First-principles data

According to BLYP, WNi intermetallic (#51) (remark: without LO-TO splitting) has a highest-frequency Γ mode without LO–TO splitting of 221 cm^-1.
At the MACE-MPA-0+D3(BJ) (machine-learned potential) level, Zn2Pb2GeO8 (C2/m) (remark: without LO-TO splitting) shows a highest-frequency Γ mode without LO–TO splitting of 596 cm^-1.